According to r²SCAN+rVV10, a substitutional iron impurity at the cobalt site (next to 6 Co) in TiTa3Co7Cu (P3m1) (1 in every 21 substituted) (remark: doubtful) has a density of states within about 0.4 eV of the Fermi level of 1.071 states/eV per atom, a spin polarisation near the Fermi level of -9.56 %, a net spin moment of the cell of 31.1 μB and a largest spin moment on one atom of 2.570 μB.